Simulation summary

According to LDA+SOC, L21 HfNi₂Ga has a N(E) within ~0.2 eV of E_F of 0.694 states/eV per atom and a ⟨v_F⟩ of 3.491 10⁵ m/s.
According to r2SCAN meta-GGA, thortveitite (Sc2Si2O7) (C2/m) has a calculated bandgap energy of 4.95 eV.